Computed values

* Pb(PF6)Br in P1: r2SCAN mean atoms-in-molecules (AIM) basin volume for Pb 25.1 Å³, mean atoms-in-molecules (AIM) basin volume for P 2.2 Å³, mean atoms-in-molecules (AIM) basin volume for Br 38.6 Å³, mean atoms-in-molecules (AIM) basin volume for F 14.2 Å³
* Ca5PaN5 in C2/m: r2SCAN shifted to the HSE06 gap refractive index n at 8° from [100] (λ = 589 nm) 2.36, refractive index along the b axis at 589 nm 2.76, n(589 nm) nearly ⊥ ab 2.78
* Y4Rh7Sb6 in Im-3m: r2SCAN bulk modulus B_0 131 GPa
* La2Fe2Ge2C in C2/m: r2SCAN occupation n_5d per La atom 2.1, occupation n_4f per La atom 0.2, La 4f-band center vs. E_F (occupied states) -1.92 eV, occupation n_3d per Fe atom 6.7, Fe 3d-band center vs. E_F (occupied states) -2.65 eV, occupation n_4s per Ge atom 1.4
* potassium sesquioxide in Cc: r2SCAN occupation n_3p per K atom 6.0, K 3p-band center vs. E_F (occupied states) -13.58 eV, occupation n_2p per O atom 4.4, O 2p-band center vs. E_F (occupied states) -4.07 eV
* CuGe2SiP4 in I-42m: r2SCAN unscreened Drude ħω_p 3.76 eV, smallest principal value of unscreened ħω_p 3.23 eV, position of the lowest plasmon resonance 1.30 eV, width of the transparent window on the high-energy side of the plasmon 0.00 eV, opaque-surface solar absorptance α_sol 59 %, visible transmittance T_vis at a film thickness of 10 nm 40 %
* NiPd9In2 in P4/mmm: r2SCAN bulk modulus B_0 168 GPa
* Ca2Rh2Zn in C2/c: r2SCAN bulk modulus B_0 75 GPa
* CoAl2Se4 in R-3m: r2SCAN+rVV10 average electron effective mass 6.50 m0
* HfZrBiP in P63mc: r2SCAN magnitude of the Zr quadrupole coupling constant 5.39 MHz, highest NQR transition frequency for Zr 1.62 MHz, principal EFG component V_zz at the Bi site -14.0 ×10²¹ V/m², η_Q(Bi) 0.00, magnitude of the Bi quadrupole coupling constant 143 MHz, highest NQR transition frequency for Bi 23.8 MHz
* Sr5Ge3 in I4/mcm: r2SCAN shear elastic modulus 22.8 GPa, Young's modulus E 55.5 GPa, lateral contraction ratio ν 0.22, ρ 4.14 g/cc, bulk modulus B 32.3 GPa, A^U 0.29
* RuPdIn2 in P4/mmm, Mössbauer hyperfine parameters of 99Ru: r2SCAN chemical isomer shift of Ru relative to ruthenium metal -0.81 mm/s, e²qQ for Ru 0.16 mm/s, principal EFG component V_zz at the Ru site 2.06 ×10²¹ V/m², η_Q(Ru) 0.00
* SrAl2TiO6 in C2/c: r2SCAN m_e* at 20° from the (100) plane normal 10 m0, electron mass parallel to the b-axis 35 m0
* Na(H3PO4)(HSO4) in P21: r2SCAN+rVV10 principal EFG component V_zz at the Na site 0.81 ×10²¹ V/m², η_Q(Na) 0.35, magnitude of the Na quadrupole coupling constant 2.02 MHz, highest NQR transition frequency for Na 1.03 MHz, principal EFG component V_zz at the P site -3.23 ×10²¹ V/m², η_Q(P) 0.67
* Li4FeSbTe2O12 in P1: r2SCAN+U largest sphere-integrated spin magnetisation 3.98 μ_B
* YTi2Pt2In3 in Amm2: r2SCAN principal EFG component V_zz at the Y site -7.31 ×10²¹ V/m², η_Q(Y) 0.89, principal EFG component V_zz at the Ti site 2.77 ×10²¹ V/m², η_Q(Ti) 0.56, magnitude of the Ti quadrupole coupling constant 16.5 MHz, highest NQR transition frequency for Ti 3.43 MHz